At the DFT (r2SCAN) level, a Zn atom (bonded to 5 O; 3.70 Å from the defect) at an O vacancy holding one H (charge +1; as H on metal; the missing O was bonded to 3 In and 1 Ga; nearest metals In at 2.1 Å, In at 2.2 Å, Ga at 2.3 Å, In at 2.3 Å and Ga at 3.3 Å) in amorphous InGaZnO<sub>4</sub> (a-InGaZnO<sub>4</sub>) (remark: not checked against measurements; a learned potential made the glass; without the cell's charged background, about 0.2 eV higher per unit of positive charge; with the core hole its sign may differ) shows an initial-state zinc 1s core-electron binding energy minus its mean value in the film without defects of 0.19 eV and an initial-state Zn 1s core-level shift (CLS) from the same atom's binding energy in the pristine structure of -0.07 eV.